Relaxed structures from a DFT study of N on O's site next to a vacancy of La in La2O3 (P-3m1); at a 4-fold site of O

They can include metastable forms, forms that only their symmetry keeps from distorting, and reference structures, such as a clean host or a free molecule. Many lattices were held, and may come from another functional. Learned potentials proposed many of the starting structures, and made any amorphous part.

A supercell with the defect (27 La, 1 N and 41 O atoms, charge +1, net moment 1 μB), relaxed in r2SCAN:
69
Lattice="9.8381 -3.408 0 1.9676 -10.224 -6.127 -1.9676 10.224 -6.127" pbc="T T T"
La 7.89 -4.58 -10.727
La 1.951 -1.166 -10.654
La 5.92 -1.165 -10.702
La 0.01 2.311 -10.662
O 3.934 -2.318 -10.104
O 7.911 -2.302 -10.102
O 1.977 1.132 -10.083
O 5.942 1.122 -10.15
O 9.823 -5.667 -9.983
O 9.82 -7.94 -8.261
O 3.994 -4.586 -8.348
O 5.883 -1.165 -8.339
O 0.016 2.325 -8.266
O 3.936 2.319 -8.308
O 7.914 2.28 -8.275
O 7.836 -4.57 -8.238
O 1.955 -1.157 -8.205
La 5.909 -5.776 -7.662
La 1.971 -5.706 -7.679
La 7.877 -2.275 -7.652
La 5.905 1.114 -7.67
La 3.985 4.575 -7.662
La 7.85 -9.09 -7.621
La 3.915 -2.313 -7.578
La 1.973 1.109 -7.572
La -0.016 4.589 -7.622
La 9.835 -5.684 -7.527
La 3.941 -9.046 -7.319
O 9.959 -10.322 -6.217
O 7.758 -6.882 -6.223
O 2.074 -3.782 -6.236
O 9.595 -3.175 -6.179
O 4.216 0.209 -6.203
O -0.022 6.993 -6.218
O 5.845 -10.277 -6.137
O 3.924 -6.849 -6.112
O 7.84 -0.039 -6.062
O 5.883 3.379 -6.061
O 3.922 6.809 -6.117
O 5.657 -3.259 -5.978
O 1.988 3.083 -5.911
La 4.023 2.22 -4.692
La -0.142 2.288 -4.732
La 5.938 -7.91 -4.55
La 9.896 -7.913 -4.637
La 3.878 -4.497 -4.615
La 7.887 -4.485 -4.617
La 5.834 -1.075 -4.609
La 7.846 2.319 -4.593
La 2.018 5.622 -4.561
O 9.649 -5.768 -3.981
O 5.884 -5.627 -3.966
O 3.985 4.493 -3.975
O -0.022 4.58 -4.045
O 1.987 -5.67 -3.877
O 7.789 -2.221 -3.918
O 5.949 1.156 -3.881
O 3.536 -2.049 -3.826
N 2.87 -0.88 -3.606
O 2.113 -1.027 -2.461
O 0.19 2.127 -2.355
O 3.793 2.173 -2.268
O 3.951 -4.517 -2.1
O 7.876 -4.515 -2.143
O 5.853 -1.171 -2.143
La 9.881 -5.657 -1.65
La 7.914 -2.228 -1.529
La 4.004 -2.307 -1.259
O 0.135 -0.075 -0.075

A supercell with the defect (27 La, 1 N and 41 O atoms, charge +1, net moment 1 μB), relaxed in HSE06:
69
Lattice="9.8381 -3.408 0 1.9676 -10.224 -6.127 -1.9676 10.224 -6.127" pbc="T T T"
La 7.882 -4.575 -10.723
La 5.916 -1.169 -10.69
La 0.022 2.304 -10.657
La 1.95 -1.154 -10.649
O 5.942 1.118 -10.156
O 3.929 -2.316 -10.095
O 7.914 -2.296 -10.11
O 1.986 1.133 -10.057
O 9.816 -5.658 -9.986
O 9.825 -7.931 -8.265
O 3.997 -4.589 -8.345
O 7.821 -4.565 -8.253
O 5.881 -1.167 -8.343
O 0.02 2.319 -8.265
O 3.944 2.33 -8.305
O 7.917 2.275 -8.275
O 1.946 -1.16 -8.187
La 5.908 -5.799 -7.684
La 1.967 -5.705 -7.681
La 7.883 -2.268 -7.665
La 5.905 1.109 -7.678
La 3.999 4.588 -7.685
La 7.847 -9.081 -7.639
La 9.811 -5.678 -7.558
La 3.915 -2.321 -7.583
La 1.984 1.115 -7.575
La -0.023 4.586 -7.639
O 7.737 -6.892 -6.256
O 9.987 -10.324 -6.229
O 2.096 -3.821 -6.213
O 9.533 -3.177 -6.161
O 4.241 0.232 -6.198
O -0.025 7.013 -6.223
O 5.821 -10.281 -6.137
O 3.941 -6.892 -6.121
O 7.848 -0.042 -6.071
O 5.891 3.392 -6.057
O 3.905 6.816 -6.108
O 5.604 -3.224 -5.948
O 1.977 2.997 -5.877
La 4.04 2.231 -4.709
La -0.157 2.297 -4.735
La 9.9 -7.922 -4.627
La 3.876 -4.493 -4.608
La 7.893 -4.47 -4.601
La 5.828 -1.07 -4.599
La 7.849 2.326 -4.584
La 5.936 -7.909 -4.545
La 2.016 5.633 -4.541
O -0.021 4.592 -4.051
O 9.618 -5.79 -3.969
O 5.89 -5.623 -3.967
O 3.98 4.504 -3.985
O 1.986 -5.68 -3.872
O 7.776 -2.214 -3.907
O 5.964 1.161 -3.881
O 3.551 -2.056 -3.791
N 2.844 -0.92 -3.609
O 2.117 -1.047 -2.465
O 0.181 2.134 -2.364
O 3.799 2.171 -2.294
O 3.952 -4.532 -2.087
O 7.883 -4.501 -2.131
O 5.853 -1.16 -2.132
La 9.88 -5.663 -1.651
La 7.914 -2.206 -1.54
La 4.007 -2.311 -1.25
La 1.972 1.173 -1.222
O 0.173 -0.065 -0.07

A supercell with the defect (27 La, 1 N and 41 O atoms, charge +1, net moment 1 μB), relaxed in PBEsol:
69
Lattice="9.8381 -3.408 0 1.9676 -10.224 -6.127 -1.9676 10.224 -6.127" pbc="T T T"
La 7.874 -4.575 -10.728
La 1.948 -1.152 -10.653
La 5.911 -1.169 -10.697
La 0.019 2.31 -10.663
O 5.94 1.12 -10.16
O 3.926 -2.317 -10.094
O 7.909 -2.294 -10.116
O 1.984 1.138 -10.056
O 9.813 -5.66 -9.993
O 3.996 -4.589 -8.352
O 5.876 -1.167 -8.354
O 9.825 -7.931 -8.275
O 7.822 -4.563 -8.273
O 0.016 2.32 -8.272
O 3.942 2.326 -8.314
O 7.913 2.274 -8.279
O 1.944 -1.157 -8.195
La 5.909 -5.796 -7.682
La 1.967 -5.707 -7.681
La 7.878 -2.267 -7.669
La 5.902 1.107 -7.68
La 3.996 4.586 -7.682
La 7.848 -9.081 -7.635
La 9.798 -5.682 -7.571
La 3.913 -2.325 -7.591
La 1.981 1.123 -7.585
La -0.02 4.59 -7.639
O 7.752 -6.88 -6.268
O 9.998 -10.316 -6.227
O 2.103 -3.827 -6.214
O 9.513 -3.172 -6.164
O 4.25 0.234 -6.196
O -0.023 7.006 -6.231
O 5.815 -10.282 -6.137
O 3.942 -6.887 -6.117
O 7.838 -0.047 -6.064
O 3.893 6.804 -6.099
O 5.603 -3.219 -5.952
O 5.88 3.381 -6.048
O 1.979 3.002 -5.888
La 4.043 2.23 -4.706
La -0.164 2.304 -4.738
La 9.901 -7.92 -4.626
La 3.882 -4.496 -4.612
La 7.894 -4.467 -4.597
La 5.827 -1.07 -4.596
La 7.845 2.321 -4.587
La 5.934 -7.908 -4.549
La 2.016 5.63 -4.549
O 9.615 -5.789 -3.954
O 5.896 -5.625 -3.964
O 3.978 4.498 -3.978
O -0.024 4.588 -4.049
O 1.987 -5.675 -3.868
O 7.778 -2.211 -3.9
O 5.961 1.16 -3.873
O 3.556 -2.083 -3.791
N 2.923 -0.903 -3.55
O 2.107 -1.059 -2.456
O 0.176 2.139 -2.358
O 3.809 2.18 -2.278
O 3.954 -4.534 -2.092
O 7.882 -4.499 -2.128
O 5.86 -1.161 -2.122
La 9.88 -5.665 -1.64
La 7.921 -2.203 -1.535
La 4.007 -2.313 -1.249
La 1.976 1.175 -1.216
O 0.181 -0.063 -0.073

A supercell with the defect (27 La, 1 N and 41 O atoms, charge +1, net moment 1 μB), relaxed in RPBE:
69
Lattice="9.8381 -3.408 0 1.9676 -10.224 -6.127 -1.9676 10.224 -6.127" pbc="T T T"
La 7.896 -4.587 -10.725
La 1.955 -1.168 -10.651
La 5.921 -1.173 -10.698
La 0.013 2.308 -10.659
O 5.941 1.115 -10.15
O 3.933 -2.317 -10.087
O 7.916 -2.309 -10.101
O 1.979 1.126 -10.081
O 9.828 -5.67 -9.98
O 9.82 -7.944 -8.258
O 3.999 -4.588 -8.336
O 5.891 -1.17 -8.329
O 0.022 2.328 -8.262
O 3.937 2.325 -8.304
O 7.912 2.283 -8.272
O 7.842 -4.572 -8.222
O 1.956 -1.161 -8.188
La 5.914 -5.782 -7.658
La 1.971 -5.705 -7.677
La 5.904 1.113 -7.667
La 3.986 4.58 -7.663
La 7.848 -9.094 -7.621
La 3.918 -2.312 -7.566
La 7.887 -2.276 -7.647
La 1.977 1.102 -7.558
La -0.018 4.591 -7.622
La 9.843 -5.689 -7.517
La 3.937 -9.046 -7.316
O 9.96 -10.332 -6.222
O 7.752 -6.896 -6.223
O 2.067 -3.777 -6.232
O 9.618 -3.173 -6.167
O 4.208 0.211 -6.209
O -0.019 7.012 -6.232
O 5.843 -10.292 -6.144
O 3.926 -6.846 -6.105
O 7.846 -0.038 -6.063
O 5.889 3.386 -6.056
O 3.911 6.813 -6.114
O 5.658 -3.259 -5.968
O 1.991 3.062 -5.894
La 4.017 2.214 -4.69
La -0.127 2.284 -4.726
La 9.893 -7.913 -4.635
La 3.879 -4.503 -4.623
La 7.892 -4.483 -4.617
La 5.843 -1.078 -4.616
La 7.844 2.317 -4.594
La 2.026 5.628 -4.554
La 5.939 -7.911 -4.546
O -0.016 4.587 -4.05
O 9.658 -5.764 -3.994
O 5.888 -5.626 -3.969
O 3.988 4.493 -3.971
O 1.983 -5.671 -3.88
O 7.795 -2.223 -3.918
O 3.521 -2.035 -3.867
O 5.951 1.153 -3.884
N 2.811 -0.871 -3.682
O 2.094 -0.994 -2.493
O 0.194 2.13 -2.354
O 3.787 2.166 -2.271
O 5.852 -1.174 -2.153
O 3.949 -4.518 -2.106
O 7.877 -4.515 -2.14
La 9.884 -5.652 -1.652
La 7.915 -2.222 -1.527
La 3.993 -2.298 -1.279
O 0.135 -0.079 -0.075
